DFT results

compound & space group & theory & largest atomic moment [μB] & magnetisation [T] & lead of parallel spins over the best other order [meV per magnetic atom] \\
\hline
BeMn$_{2}$F$_{6}$ & C2/c, No. 15 & r2SCAN+U & 4.30 & 0.00 & -9 \\